Calculated properties

## Ca1 O2 (Cmcm, #63)
PBEsol results
remark: without LO-TO splitting
top zone-centre optical mode: 899 1/cm

## As1 Li6 P1 (P-6m2, #187)
PBEsol results
remark: without LO-TO splitting
top zone-centre optical mode: 482 1/cm

## Ni1 Pt1 Ru2 (Cmmm, #65)
AM05 results
remark: without LO-TO splitting
top zone-centre optical mode: 254 1/cm

## As2 S6 Ti1 (R3, #146), ε_biax = +1.5% in the (0001) plane, all other strains zero
PET-OMAD-S+D3(BJ) (machine-learned potential) results
remark: without LO-TO splitting
top zone-centre optical mode: 404 1/cm

## Cu2 O5 Zn3 (R3m, #160), in the unit cell of Cd2Zn3O5
r²SCAN results
remark: without LO-TO splitting
top zone-centre optical mode: 404 1/cm

## Ag1 Au6 Cd1 (Cmmm, #65)
PET-MAD-S 1.6 (machine-learned potential) results
remark: without LO-TO splitting
top zone-centre optical mode: 142 1/cm

## O3 Y2 Zr1 (I4/mmm, #139), in the unit cell of Y2ZrN3
r²SCAN results
remark: without LO-TO splitting
top zone-centre optical mode: 449 1/cm

## Mg1 Pb2 Sn2 Te5 (Imm2, #44)
PBEsol results
remark: without LO-TO splitting
top zone-centre optical mode: 184 1/cm

## Co1 La1 Rh1 (Imma, #74), in the unit cell of LaIrRh
PBEsol results
remark: without LO-TO splitting
top zone-centre optical mode: 198 1/cm

## Cu3Au-type Pt3Cd, ε_biax = +1.6% in the (001) plane, all other strains zero
PBEsol results
remark: without LO-TO splitting
top zone-centre optical mode: 180 1/cm

## ScCo2Sn (Fm-3m), at 15 GPa
PET-OMat-S (machine-learned potential) results
remark: without LO-TO splitting
top zone-centre optical mode: 298 1/cm

## Pt4SSe7 (P3m1)
rVV10 results
remark: without LO-TO splitting
top zone-centre optical mode: 285 1/cm

## In1 N6 Y5 (P2/m, #10), +2.4% (010) biaxial strain
r²SCAN results
remark: without LO-TO splitting
top zone-centre optical mode: 558 1/cm

## La1 Os1 Si3 (I4mm, #107), -1% (001) biaxial strain
r²SCAN results
remark: without LO-TO splitting
top zone-centre optical mode: 399 1/cm

## Cd1 Ga1 Zr4 (I422, #97)
HSEsol+SOC results
remark: without LO-TO splitting
top zone-centre optical mode: 277 1/cm

## SrMoF6 (R-3)
HSE06 results
remark: without LO-TO splitting
top zone-centre optical mode: 645 1/cm